Simulation summary

compound; symmetry; method; remark; enthalpy of formation [eV per atom]
palladium niobium sulfide (Pd3Nb2S8); P-3m1; LDA; doubtful: it includes the strain energy of another functional's geometry; -0.67